Computed values

SnNiAu<sub>2</sub> (R3m, No. 160) (+1.8% [1-100]/[0001] shear strain) was studied in r2SCAN, where its average nearest-neighbour interatomic distance equals 2.572 angstrom, its shortest Au–neighbor distance in the first coordination shell equals 2.593 angstrom and its largest Au–ligand distance in the first coordination shell equals 2.994 angstrom.
Pt<sub>2</sub>Cr<sub>2</sub>TiTa<sub>3</sub> (I4mm, No. 107) (constrained to the Ta<sub>3</sub>TiMo<sub>2</sub>Pt<sub>2</sub> lattice) was studied in r2SCAN, where its average nearest-neighbour interatomic distance equals 2.744 angstrom and its average Cr-site bond length (14 nearest neighbors) equals 2.929 angstrom.
Within r2SCAN, La<sub>2</sub>SbO<sub>2</sub> (I4/mmm, No. 139) (constrained to the Y<sub>2</sub>SbO<sub>2</sub> lattice) is found to have an average nearest-neighbour interatomic distance of 2.519 angstrom and an average La-site bond length (4 nearest neighbors) of 2.296 angstrom.
V5Te2 (I4/mmm) (on the lattice of Ta5Te2) was studied in r2SCAN+D3(BJ), where its average nearest-neighbour interatomic distance equals 2.585 angstrom and its average distance from the V site to the atoms in its nearest-neighbour shell equals 2.937 angstrom.
Within PBEsol, PdMnYP<sub>2</sub> (I-4m2, No. 119) (constrained to the YMnNiP<sub>2</sub> lattice) is found to have an average nearest-neighbour interatomic distance of 2.389 angstrom and an average Pd-site bond length (4 nearest neighbors) of 2.282 angstrom.
Within r2SCAN+rVV10, MgPbSe<sub>2</sub> (Pmmn, No. 59) (+1.5% [010]/[100] shear strain) is found to have an average nearest-neighbour interatomic distance of 2.679 angstrom, a shortest Mg–neighbor distance in the first coordination shell of 2.566 angstrom and a largest Mg–ligand distance in the first coordination shell of 2.591 angstrom.
Within r2SCAN, Pb<sub>3</sub>GeTeSSe<sub>2</sub> (#12) (on the lattice of Pb3SnTeSSe2) is found to have an average nearest-neighbour interatomic distance of 2.997 angstrom and an average Ge-site bond length (6 nearest neighbors) of 2.966 angstrom.
ordered Ga<sub>0.2</sub>Al<sub>0.8</sub>N (Imm2, No. 44) (constrained to the InAl<sub>4</sub>N<sub>5</sub> lattice) was studied in r2SCAN, where its average nearest-neighbour interatomic distance equals 1.934 angstrom and its average Ga-site bond length (4 nearest neighbors) equals 1.991 angstrom.
Within r2SCAN+rVV10, beta-PbO (Pbcm) (+2% uniaxial strain along [010], other dimensions held) is found to have an average nearest-neighbour interatomic distance of 2.234 angstrom, a shortest O–neighbor distance in the first coordination shell of 2.234 angstrom and a largest O–ligand distance in the first coordination shell of 2.472 angstrom.
Within PBEsol, CoRh<sub>2</sub>Ge (I4/mmm, No. 139) (constrained to the Rh<sub>2</sub>CoPb lattice) is found to have an average nearest-neighbour interatomic distance of 2.724 angstrom and an average Ge-site bond length (12 nearest neighbors) of 2.768 angstrom.
Within HSE06, In<sub>2</sub>YRbBr<sub>6</sub> (R3, No. 146) (+1.6% (10-10) biaxial strain, out-of-plane dimension fixed) is found to have an average nearest-neighbour interatomic distance of 2.961 angstrom, a shortest In–neighbor distance in the first coordination shell of 3.207 angstrom and a largest In–ligand distance in the first coordination shell of 3.615 angstrom.
Within r2SCAN, TlNiF3 (Pm-3m) (on the lattice of TlPdF3) is found to have an average nearest-neighbour interatomic distance of 2.314 angstrom and an average Ni-site bond length (6 nearest neighbors) of 2.137 angstrom.
Within r2SCAN, CdCu<sub>2</sub>GeTe<sub>4</sub> (I-4, No. 82) (constrained to the Cu<sub>2</sub>ZnGeTe<sub>4</sub> lattice) is found to have an average nearest-neighbour interatomic distance of 2.559 angstrom and an average Cd-site bond length (4 nearest neighbors) of 2.758 angstrom.
Within r2SCAN, Ba4Al (I4/m) (on the lattice of Ba4Ga) is found to have an average nearest-neighbour interatomic distance of 3.507 angstrom and an average Al-site bond length (8 nearest neighbors) of 3.507 angstrom.
Ti4Ru5Al (P4/mmm) (+2.4% uniaxial strain along [100], other dimensions held) was studied in r2SCAN, where its average nearest-neighbour interatomic distance equals 2.644 angstrom, its shortest Ru–neighbor distance in the first coordination shell equals 2.621 angstrom and its largest Ru–ligand distance in the first coordination shell equals 2.717 angstrom.
Within r2SCAN+D3(BJ), ZrMo2O8 (C2/m) (+1.6% uniaxial strain along [001], other dimensions held) is found to have an average nearest-neighbour interatomic distance of 1.790 angstrom, a shortest O–neighbor distance in the first coordination shell of 1.717 angstrom and a largest O–ligand distance in the first coordination shell of 1.795 angstrom.
Within r2SCAN, Ag<sub>4</sub>Sr<sub>3</sub>Si<sub>2</sub> (C2/m, No. 12) (constrained to the Sr<sub>3</sub>Zn<sub>4</sub>Si<sub>2</sub> lattice) is found to have an average nearest-neighbour interatomic distance of 2.716 angstrom and an average Ag-site bond length (3 nearest neighbors) of 2.566 angstrom.
Within HSE06, ordered Mg<sub>0.5</sub>Zn<sub>0.5</sub>Se (R3m, No. 160) (+2.4% (10-10) biaxial strain, out-of-plane dimension fixed) is found to have an average nearest-neighbour interatomic distance of 2.537 angstrom, a shortest Zn–neighbor distance in the first coordination shell of 2.508 angstrom and a largest Zn–ligand distance in the first coordination shell of 2.550 angstrom.
Within r2SCAN, rock-salt ZrN (Fm-3m, No. 225) (+1.5% [001]/[110] shear strain) is found to have an average nearest-neighbour interatomic distance of 2.294 angstrom, a shortest Zr–neighbor distance in the first coordination shell of 2.294 angstrom and a largest Zr–ligand distance in the first coordination shell of 2.294 angstrom.
sigma-Ta2Al (P42/mnm) (+1% uniaxial strain along [100], other dimensions held) was studied in r2SCAN, where its average nearest-neighbour interatomic distance equals 2.663 angstrom, its shortest Al–neighbor distance in the first coordination shell equals 2.684 angstrom and its largest Al–ligand distance in the first coordination shell equals 3.073 angstrom.
Bi<sub>2</sub>NiRuTi<sub>2</sub> (I-42d, No. 122) (constrained to the Ti<sub>2</sub>RuNiSb<sub>2</sub> lattice) was studied in HSE06, where its average nearest-neighbour interatomic distance equals 2.542 angstrom and its average Bi-site bond length (10 nearest neighbors) equals 2.832 angstrom.
Within rev-vdW-DF2, SbB3N4 (Cm) (on the lattice of AlB3N4) is found to have an average nearest-neighbour interatomic distance of 1.509 angstrom and an average Sb-site bond length (4 nearest neighbors) of 2.127 angstrom.
Within r2SCAN, B5Al3PSb7 (Pmm2) (-2.4% uniaxial strain along [100], other dimensions held) is found to have an average nearest-neighbour interatomic distance of 2.291 angstrom, a shortest P–neighbor distance in the first coordination shell of 2.018 angstrom and a largest P–ligand distance in the first coordination shell of 2.018 angstrom.
Within HSE06, Sc<sub>2</sub>AgCuS<sub>3</sub>Te (Cm, No. 8) (constrained to the CuAgAl<sub>2</sub>S<sub>3</sub>Te lattice) is found to have an average nearest-neighbour interatomic distance of 2.365 angstrom and an average Sc-site bond length (3 nearest neighbors) of 2.402 angstrom.